First-principles data

When Ca6FO5 (010) (#12) (15.2 Å film) is calculated with DFT-PBEsol, the surface energy γ is 1.26 J m-2.
When zirconium ditelluride (010) (#12) (3.9 Å film) is calculated with vdW-DF3-opt1 (remark: doubtful: it includes the strain energy of another functional's geometry), the surface energy γ is 0.63 J m-2.
When the (11-20) surface of MgPbSSe (P-6m2) (4.0 Å film) is calculated with SCAN (remark: doubtful: it includes the strain energy of another functional's geometry), the surface energy γ is 0.21 J m-2.
When CaGeSr (100) (#129) (7.3 Å film) is calculated with DFT-r2SCAN, the surface energy γ is 0.72 J m-2.
We ran r2SCAN+SOC on Ca2LaY (110) (#99) (5.3 Å film) (remark: doubtful: it includes the strain energy of another functional's geometry) and found that its surface energy γ is 0.66 J m-2.
When Al3Fe4 (001) (#139) (9.8 Å film) is calculated with DFT (LDA) (remark: doubtful: it includes the strain energy of another functional's geometry), the surface energy γ is 1.35 J m-2.
We ran DFT-PBEsol on BaFe2Se4 (101) (#87) (12.9 Å film) (remark: not the ground state; doubtful) and found that its surface energy γ is 0.79 J m-2.
When Mo5NbW4 (110) (#123) (8.9 Å film) is calculated with HSEsol (remark: doubtful: it includes the strain energy of another functional's geometry), the surface energy γ is 3.61 J m-2.
We ran DFT-PBEsol on AsAuCa (11-20) (#187) (15.2 Å film) and found that its surface energy γ is 0.89 J m-2.
We ran DFT-HSE06 on the (10-10) surface of RhCo (P-3m1) (6.8 Å film) (remark: doubtful: it includes the strain energy of another functional's geometry) and found that its surface energy γ is 2.17 J m-2.
We ran HSEsol on the (100) surface of HfNb5C4 (C2/m) (6.6 Å film) (remark: doubtful: it includes the strain energy of another functional's geometry) and found that its surface energy γ is 2.51 J m-2.
We ran DFT-HSE06 on the (001) surface of Nb2W2Mo3 (C2/m) (7.0 Å film) (remark: doubtful: it includes the strain energy of another functional's geometry) and found that its surface energy γ is 3.69 J m-2.